## AgBSe2 in No. 122
r2SCAN results
heat of formation: -0.13 eV atom⁻¹